Calculated properties

| Crystal | Symmetry | System | Theory | Remark | Result |
|---|---|---|---|---|---|
| added lanthanum atom in amorphous SiOₓ at x = 1.75 | - | q = +1 e, Fermi level in mid-gap, arithmetic mean over the global-minimum sites of the cells | HSE06 on r²SCAN geometries | not checked against measurements; the glass is a bond-switching model | solution energy (against a free La atom) -4.66 eV |
| Nb4N3 | I4/mmm | interstitial Si | RPBE on r²SCAN geometries | not checked against measurements | solution energy (against bulk Si) 2.94 eV |
| non-crystalline SiOₓ of composition x = 1.5 (Si₄₄O₆₆ cell) | - | one HF molecule, lowest-energy solute site in one amorphous cell, centred 2.42 Å from the nearest atom of the solute-free host, minimum solute–host separation r(H–O) = 1.48 Å | rev-vdW-DF2 on r²SCAN+rVV10 geometries | not checked against measurements; the glass is a bond-switching model | solution energy (from the free gas, negative if bound) -0.49 eV |
| ZrSi2 | Cmcm | La on Si's site, the lowest of the inequivalent sites, rich limits set by the pure elements or spontaneous vacancies, ignoring other compounds | RPBE on r²SCAN geometries | not checked against measurements | solution energy (Zr-rich, La from bulk La) 2.54 eV; solution energy (Si-rich, La from bulk La) 3.37 eV |
| AlTi₂N | P6₃/mmc, No. 194 | Ca atom occupying a Ti lattice site (Ca_Ti) | RPBE on r²SCAN geometries | not checked against measurements | solution energy (against bulk Ca and bulk Ti) 2.56 eV |
| NiSi₂ | Fm-3m, No. 225 | W interstitial (Wᵢ) | RPBE on r²SCAN geometries | not checked against measurements | solution energy (against bulk W) 0.79 eV |
| MoSi₂ | I4/mmm, No. 139 | P interstitial (Pᵢ), lowest-energy site, P referenced to gas-phase P2 | PBEsol on rescaled r²SCAN geometries | not checked against measurements | solution energy (without zero-point energy) 4.25 eV; solution energy (with zero-point energy from r2SCAN) 4.30 eV |
| TaB₂ | P6/mmm, No. 191 | Fe atom occupying a B lattice site (Fe_B) | RPBE on r²SCAN geometries | not checked against measurements | solution energy (against bulk Fe and bulk B) 0.18 eV |
| IrO₂ | P4₂/mnm, No. 136 | N bound to the O vacancy, N neighbouring 3 Ir and 1 O, vacancy creation included, N from NH₃ precursor giving off H₂, O removed to its elemental phase | DFT (r2SCAN) | not checked against measurements | solution energy (without zero-point energy) 2.94 eV; solution energy (with zero-point energy) 2.54 eV |
| Ti₂CN | I4₁/amd, No. 141 | Sc atom occupying a Ti lattice site (Sc_Ti), alloy with ordered site occupancies | PBEsol on r²SCAN geometries | not checked against measurements | solution energy (against bulk Sc and bulk Ti) 0.39 eV |
| NbSi₂ | P6₂22, No. 180 | Be atom occupying a Si lattice site (Be_Si) | DFT (r2SCAN) | not checked against measurements | solution energy (against bulk Be and bulk Si) 0.77 eV |
| MoP | P-6m2, No. 187 | Ir atom occupying a P lattice site (Ir_P), rich limits from the elemental reference phases or the onset of spontaneous vacancy formation, neglecting secondary compound phases | DFT (r2SCAN) | not checked against measurements | solution energy (Mo-rich, Ir from bulk Ir) 2.59 eV; solution energy (P-rich, Ir from bulk Ir) 4.01 eV |
| Ti₃SiC₂ | P6₃/mmc, No. 194 | Sn interstitial (Snᵢ) | optB86b-vdW on r²SCAN geometries | not checked against measurements; it pushes an atom of Si off its site | solution energy (against bulk Sn) 1.70 eV |
| an extra Co atom in amorphous Y2O3 | - | charge -1, Fermi level at mid-gap, mean over cells' lowest sites | HSE06 on r²SCAN geometries | not checked against measurements; a learned potential made the glass; charge or spin leaves the guest in some cells; the glass settled further in some cells | solution energy (against a free Co atom) -0.18 eV |
| an extra Nb atom in amorphous Ti47N33O20 | - | relaxed from the largest voids, mean over sites | RPBE on r²SCAN geometries | not checked against measurements; a learned potential made the glass; the glass settled further at some sites | solution energy (against bulk Nb) 0.72 eV |
| interstitial Au in amorphous HfO₂ | - | q = +2 e, Fermi level in mid-gap, arithmetic mean over the global-minimum sites of the cells | DFT (r2SCAN) | not checked against measurements; a learned potential made the glass; the glass settled further in some cells | solution energy (against bulk Au) 3.82 eV; solution energy (against a free Au atom) 0.40 eV |
| AlTiN₂ | I4₁/amd, No. 141 | S bound to the Ti vacancy, 2 N adjacent to S, one Al relocated from its regular position to one of the Ti sites, including the cost of creating the vacancy, reference states: gaseous S₂ for S, pure Ti for the removed atom | PBEsol on rescaled r²SCAN geometries | not checked against measurements | solution energy (without zero-point energy) 6.41 eV; solution energy (with zero-point energy from r2SCAN) 6.47 eV |
| Al₃Ni₂ | P-3m1, No. 164 | In atom occupying an Al lattice site (In_Al), lowest of the nonequivalent sites, elemental-reference or zero-vacancy-energy bounds for the rich limits, equilibrium with other compounds disregarded | RPBE on r²SCAN geometries | not checked against measurements | solution energy (Ni-rich, In from bulk In) 0.07 eV; solution energy (Al-rich, In from bulk In) 1.06 eV |
| Ni₃Si | Pm-3m, No. 221 | Cl interstitial (Clᵢ), ground-state site, Cl source: HCl, by-product: H₂ | PBEsol on rescaled r²SCAN geometries | not checked against measurements; the small cell strains the interstitial, raising its energy | solution energy (without zero-point energy) 7.13 eV; solution energy (with zero-point energy from r2SCAN) 7.16 eV |
| ZrC | Fm-3m, No. 225 | Rh atom occupying a Zr lattice site (Rh_Zr), rich limits from the elemental reference phases or the onset of spontaneous vacancy formation, neglecting secondary compound phases | optB86b-vdW on r²SCAN geometries | not checked against measurements | solution energy (Zr-rich, Rh from bulk Rh) 3.68 eV; solution energy (C-rich, Rh from bulk Rh) 2.50 eV |
| interstitial W in amorphous GeS₂ | - | q = +3 e, Fermi level in mid-gap, arithmetic mean over the global-minimum sites of the cells | PBEsol on r²SCAN geometries | not checked against measurements; a learned potential made the glass; charge or spin leaves the guest in some cells; the guest binds to a flaw of the glass in some cells | solution energy (against bulk W) 2.30 eV; solution energy (against a free W atom) -6.84 eV |
| interstitial Mg in amorphous TaC | - | optimized from starting points in the largest free-volume pockets, avg. over sites | RPBE on r²SCAN geometries | not checked against measurements; a learned potential made the glass; an estimate, as the glass settled further at some sites; the glass settled further at some sites | solution energy (against bulk Mg) -0.35 eV |
| ZrN | Fm-3m | V on Zr's site, rich limits set by the pure elements or spontaneous vacancies, ignoring other compounds | optB86b-vdW on r²SCAN geometries | not checked against measurements | solution energy (Zr-rich, V from bulk V) 1.74 eV; solution energy (N-rich, V from bulk V) -1.08 eV |
| Al₂Pt | Fm-3m, No. 225 | Co atom occupying an Al lattice site (Co_Al) | PBEsol on r²SCAN geometries | not checked against measurements | solution energy (against bulk Co and bulk Al) 1.85 eV |